Compound, Space group, Method, Result
Rb7Au4Br, Cm, r²SCAN, field gradient Vzz (Br) 0.57 ×10²¹ V/m²; field gradient's asymmetry (Br) 0.10; quadrupole coupling size (Br) 4.26 MHz; highest NQR line (Br) 2.13 MHz
Y4W2Si3C3, C2/c, r²SCAN, volume 16.7 Å³/atom
Y2HfN3, Immm, r²SCAN, wavelength (dip in reflectance) 550 nm; reflectance (dip in reflectance) 2 %
SrVO3, P21/m, r2SCAN+U, bulk over shear modulus 2.03; longitudinal sound speed 5.87 km/s; transverse sound speed 3.20 km/s; mean sound speed 3.57 km/s; Debye temperature 430 K; minimum lattice thermal conductivity 1.1 W/(m K)
ScHf2NbCo8, R3m, r²SCAN, states at the Fermi level per eV per atom of its element (Sc 3d) 0.33; states at the Fermi level per eV per atom of its element (Hf 5d) 0.54; states at the Fermi level per eV per atom of its element (Nb 4d) 1.64; states at the Fermi level per eV per atom of its element (Co 3d) 0.54
Sr3GaRhO6, R-3c, r²SCAN, mean electron mass 0.54 m_e
Ba2TmInSe5, Cmc21, r2SCAN+rVV10, shear modulus 23.6 GPa; Young's modulus 59.5 GPa; Poisson ratio 0.26; density 5.99 g/cm³; hydrostatic bulk modulus 40.3 GPa; universal anisotropy index 0.46
BaYS2, R-3m, r2SCAN+rVV10, unscreened plasma energy of free electrons 4.54 eV; lowest plasmon 2.08 eV; width of clear window above plasmon 1.58 eV; plasmonic quality −ε1/ε2 at 633 nm 0.97; sunlight absorbed by an opaque piece 45 %; daylight through a 10 nm film 93 %
Zr3Sn2Se8, C2/m, HSE, calculated least direct gap 1.22 eV; calculated band gap with spin-orbit coupling 0.88 eV; calculated least direct gap with spin-orbit coupling 1.19 eV
Sr6Sb2AsP, P21/c, r2SCAN+rVV10, electron density of states mass 0.23 m_e; effective density of conduction states at 300 K 2.8e+18 per cm³; distance to the next conduction band 0.20 eV; hole mass 1.4 m_e; hole density of states mass 1.4 m_e; effective density of valence states at 300 K 4.2e+19 per cm³
LiBa2Cu3O6, Fmmm, r2SCAN shifted to the HSE06 gap, refractive index at 589 nm (along a) 2.26; refractive index at 589 nm (along b) 2.53; refractive index at 589 nm (along c) 2.51
Ba4BiAsCl2, P2/m, r2SCAN+rVV10 shifted to the HSE06 gap, refractive index at long wavelengths 2.54; electronic permittivity 6.46; refractive index at 589 nm 2.84; birefringence at long wavelengths 0.030; birefringence at 589 nm 0.304; onset of direct absorption at 1 per μm 1.31 eV
Ta3MnFe8, R3m, r²SCAN, states at the Fermi level per eV per atom of its element (Ta 5d) 0.76; states at the Fermi level per eV per atom of its element (Mn 3d) 0.18; states at the Fermi level per eV per atom of its element (Fe 3d) 0.43
BaBi2Ta2O9, I4/mmm, r²SCAN, "electrons per atom (filled shells, Ta 5d) 2.4; band centre from the valence band top (filled shells, Ta 5d) -3.78 eV; electrons per atom (filled shells, O 2p) 5.0; band centre from the valence band top (filled shells, O 2p) -2.49 eV"
La2Rh12Sb7, P-3, r²SCAN, resistivity times mean free path along worst axis 30.4 ×10⁻¹⁶ Ω m²
ZrAu4Al2, Pnma, r²SCAN, plasma frequency 3.64 eV; rms Fermi velocity 5.16 ×10⁵ m/s; resistivity times mean free path 20.4 ×10⁻¹⁶ Ω m²; lowest plasma frequency 2.76 eV; highest plasma frequency 4.89 eV; resistivity times mean free path along best axis 12.0 ×10⁻¹⁶ Ω m²